{"compound": "Li2Mn5O10", "space_group": "P-1", "method": "r2SCAN+U", "⟨V_Bader⟩(Li) [Å³]": 3.2, "⟨V_Bader⟩(Mn) [Å³]": 7.3, "⟨V_Bader⟩(O) [Å³]": 13.2}
{"compound": "Li2PaTaO6", "space_group": "P2_1/c", "method": "r2SCAN", "shortest Li–O bond length [angstrom]": 1.95, "shortest Ta–O bond length [angstrom]": 1.99, "shortest Pa–O bond length [angstrom]": 2.17}
{"compound": "ordered Mg0.5Zn0.5F2", "space_group": "Pnc2", "method": "r2SCAN", "B_0 [GPa]": 106}
{"compound": "antimony thiophosphate", "space_group": "P-1", "method": "r2SCAN+rVV10", "electron effective mass m* parallel to the reciprocal axis a* [m0]": 0.89, "effective electron mass in the b direction [m0]": 3.5, "c-axis electron effective mass [m0]": 25}
{"compound": "Sr2InPbP", "space_group": "P2_1/m", "method": "HSE06", "calculated band gap E_g [eV]": 0.1}
{"compound": "Pd6SbAs2", "space_group": "C2/m", "method": "r2SCAN", "lightness in the CIE L*a*b* color space": 81, "a* value": 0.00, "colour coordinate b*": 4, "CIE 1976 a,b chroma": 4}
{"compound": "K2Sn(AsO4)2", "space_group": "P-3", "method": "r2SCAN", "volume [Å3/atom]": 16}
{"compound": "Gd3Ni", "space_group": "Pnma", "method": "r2SCAN", "calculated band gap E_g [eV]": 0.0}
{"compound": "La5Bi4S", "space_group": "Immm", "method": "r2SCAN+rVV10", "B_0 [GPa]": 57}
{"compound": "Li2PtS2", "space_group": "Immm", "method": "r2SCAN shifted to the HSE06 gap", "long-wavelength refractive index": 2.58, "optical permittivity ε_opt": 6.67, "real refractive index (589 nm)": 2.81, "double refraction at long wavelengths": 0.640, "Δn at 589 nm": 0.776, "direct absorption onset at α = 1 μm⁻¹ [eV]": 2.72}
{"compound": "Ca9Sb3N2", "space_group": "P-3m1", "method": "r2SCAN+rVV10", "C11 [GPa]": 107, "C12 [GPa]": 25.1, "C13 [GPa]": 19.9, "C33 [GPa]": 111, "C44 [GPa]": 34.7, "C14 [GPa]": -7.5}
{"compound": "NdMnSbO", "space_group": "P4/nmm", "method": "HSE06", "remark": "4f levels left out", "calculated minimum direct band gap [eV]": 1.46, "bandgap calculated with spin–orbit coupling (SOC) [eV]": 1.00}